First-principles data

[DFT-LDA] orthorhombic Cu5Cr (Cmmm) (remark: not the ground state): magnetic moment = 0.60 Bohr magnetons per atom